According to HSE06@PBE, Na3HF2 (space group C2/m) (ε_[100] = +1.6%, uniaxial) has a calculated band gap E_g of 5.32 eV.

According to optB86b-vdW, SnGeSi2O8 (space group Cmm2) (-2% biaxial strain in the (001) plane) has a calculated band gap E_g of 2.83 eV.